Computed values

| Compound | Symmetry | System | Functional | Remark | Result |
|---|---|---|---|---|---|
| wurtzite Al0.67Sc0.33N(0001) film sandwiched between Ti-terminated TiN(111) electrodes under short-circuit conditions | - | 8 cation planes thick, ordered alloy with zigzag chains of the rarer cation, rock-salt TiN strained to fit the film, single domain, with 1/3 F added for each outermost cation at its top interface, polarized away from the top interface, planes counted from the interface that the polarization points away from | r²SCAN+rVV10 | not checked against measurements; the electrode is strained by up to 5.6%; an interface reacted | average cation Bader charge in cation layer 7 2.22 e; average cation Bader charge in cation layer 8 1.74 e |
| the gas-phase ligand exchange Rh(EtCp)(CO)2 + AlCl3 → RhCl(CO)2 + Al(EtCp)Cl2 | - | - | r²SCAN-D4//ωB97X-D3(BJ) | not checked against measurements | ΔH of reaction at 298 K 147.7 kJ mol⁻¹ |
| 4H-SiC | - | carbon-carbon pair (C(Si)–C(i)), 4H polytype, charge -1, spin 1/2, on the quasi-cubic site of Si, about Cs symmetry, nucleus: Si with 4 C at 1.88 Å, 2.72 Å from the atom with the most spin, mean of 2 alike | DD-PBE0 on HSE06 geometries | - | Voronoi atomic spin population ρ 0.031 electrons |
| pristine (0001) facet of Re | - | ordered monolayer of the phosphonic acid C10H6F17O3P (R-PO(OH)2 → RPO3H* + ½ H2, R = 1H,1H,2H,2H-perfluorodecyl), molecules packed at 3.05 per nm², 1 to a cell | optB88-vdW on rev-vdW-DF2 geometries | not checked against measurements; noisy by about 0.05 eV | φ (uncoated substrate) 5.25 eV |
| trigonal Ta2C | P-3m1, #164 | F(i) diffusion | r²SCAN | not checked against measurements | migration energy Em within the (001) plane excluding ZPE 1.80 eV; Em in the (001) plane (incl. ZPE) 1.77 eV |
| a free-standing (100) film of 6 cation layers cut from polar orthorhombic (Pca21) Hf0.5Zr0.5O2 | - | polar axis c, Hf and Zr in alternate planes, 1×2 cell, bare, doped with 1 N for O and 1 F for O per 51 Å² cell, dopants in the second cation layer at the face with the lower vacuum level before doping | r²SCAN on r²SCAN+rVV10 geometries | the same calculation in r2SCAN+rVV10 missed its lab check; the doped film is only metastable; the doped film is only metastable with the dopants in the middle | segregation energy relative to the middle of the film (negative if favorable) -0.076 eV per N |
| cubic Ga3AlP4 | P-43m, #215 | antimony replacing gallium, atomically ordered alloy | r²SCAN with HSE06 band edges | - | (+2/+1) double donor level above the valence band 1.00 eV; (+2/+1) double donor level below the conduction band 1.28 eV; (+1/0) donor level above the valence band 1.45 eV; donor ionization energy (+1/0) 0.84 eV |
| a free-standing (001) film of 6 cation layers cut from polar orthorhombic (Pca21) Hf0.5Zr0.5O2 | - | polar axis c, Hf and Zr in alternate planes, 1×2 cell, with 2 × (OH⁻ added on the positive face and H⁺ added on the negative face), doped with 2 Ga for Hf and 1 O vacancy per 53 Å² cell, dopants in the outermost cation layer at the polarization's positive face | one-shot HSE06 on r²SCAN+rVV10 orbitals and geometries | not checked against measurements | incorporation energy per Ga dopant from β-Ga2O3, with monoclinic HfO2 as by-product 0.068 eV per Ga |
| gaseous Al(MeCp) | - | name: (methylcyclopentadienyl)aluminium | binary-encounter-Bethe (BEB) theory on G0W0 levels//ωB97X-D3(BJ) | not checked against measurements | peak position of the electron-impact ionization cross section 64 eV |
| gas-phase reaction Pt(CH3)2(cod) + BCl3 → Pt(CH3)Cl(cod) + BCl2CH3 | - | cod: 1,5-cyclooctadiene | r²SCAN-D4//ωB97X-D3(BJ) | not checked against measurements | ΔH of reaction at 298 K -62.1 kJ mol⁻¹ |
| YAG (Y3Al5O12) | - | gadolinium replacing yttrium | r²SCAN with HSE06 band edges | - | single stable charge state of the dopant 0.00 e |
| AlI3* on Al/Ni-terminated NiAl(110) precovered with 8.5 CO/nm² | - | surface cell area 0.94 nm² | RPBE//rev-vdW-DF2 | the same calculation in rev-vdW-DF2 missed its lab check on clean surfaces; it may split as it lands; it binds differently on the clean surface | change in adsorption energy relative to the clean surface (positive = weaker binding) 1.24 eV |